crystal; case; method; average distance between the defect S atom and 3 neighboring Si atoms [Å]
4H-carborundum; S–Ti defect pair (SC–TiSi), 4H polytype, charge +1, Cs but nearly C3v symmetry; RPBE at r2SCAN's lattice; 2.180